Task: estimate the r²SCAN+rVV10 result for the reaction B-O + HF → B-F + H-O of one molecule with one B-O bond in BPSG with an atomic ratio B:P:Si = 3:2:14 (modeled as Si28B6P4O75) (at one 1.36 Å bond picked as typical, with the attacked B bonded to 3 O, and the leaving O to 1 B and 1 Si at an angle of 124° to the bond, before the molecule comes) (remark: the glass is a bond-switching model).
Answer: q_Bader(attacked B) 2.43 e and Bader charge of the leaving oxygen -1.62 e